Computed values

oxygen vacancy near the a-SiO₂/a-InGaZnO₄ interface, 2.2 Å into the amorphous InGaZnO4 from interface 1, at a site bonded to 1 Ga + 1 In + 1 Zn by TASK (remark: one site in one model; the glass itself may hold the carrier; a lower structure may be missing; the same calculation in HSE06 missed its lab check) => transition level above valence band of amorphous InGaZnO4 (+2/0) 1.69 eV